Simulation summary

With ωB97X-D3(BJ), we obtain for the gas-phase ligand exchange NiH(tmeda)Cl + AlH3 → NiH2(tmeda) + AlH2Cl (tmeda: tetramethylethylenediamine) a Ni-H distance (new bond, first product) of 1.46 Å, a Mayer bond order (MBO) of the newly formed Ni–H bond in the first product of 0.97, a Hirshfeld charge q(Ni) in the first product of -0.15 e, an Al-Cl distance (new bond, second product) of 2.10 Å, a Mayer's bond order for the new aluminum-chlorine bond in the second-listed product of 1.18 and a net charge on Al in the second product from Hirshfeld population analysis of 0.52 e.